First-principles data

| formula | space group | system | functional | surface energy γ [J/m²] |
|---|---|---|---|---|
| CdHgSSe | P3m1 | (11-20) surface, 6.5 Å film | PBE | 0.21 |